First-principles data

## gaseous Li(MeCp), name: (methylcyclopentadienyl)lithium
ωB97X-D3(BJ) results
q_Hirshfeld(Li): 0.44 e
Hirshfeld charge on the MeCp ligand: -0.44 e